Computed values

optB88-vdW gives a 2D sheet of IrAsI (P3m1, no. 156) (2 layers) a density of states N(E) averaged over approximately E_F ± 0.2 eV of 0.722 states/eV per atom. PBEsol predicts that a Se substitutional on N (SeN) (next to 4 Hf and 2 Zr) in HfZrN2 (P4/mmm, no. 123) (1 in 16) has a unit cell dimension a of 3.243 Å, a lattice parameter c of 4.588 Å, a mean dopant-site bond length (CN = 6) of 2.505 Å and a lattice volume change on a per-atom basis of 4.333 %. PBEsol gives the (11-20) face of SnSiGe2 (P3m1, no. 156) (4.1 Å film, hydrogen-capped) a surface energy referenced to the bulk and molecular H2 of 0.273 J/m^2. PET-OMat-S (machine-learned potential) gives AlIn3Ga2Te4S4 (Pm, no. 6) a Voigt–Reuss–Hill shear modulus of 6.27 GPa, an E_VRH of 17.76 GPa, a highest Γ-point phonon frequency of the simulation cell of 322.2 cm^-1, an isotropic Poisson ratio (VRH) of 0.416, a longitudinal wave speed c_L in a polycrystal of 2.986 km s⁻¹ and a shear sound speed (polycrystalline) of 1.131 km s⁻¹.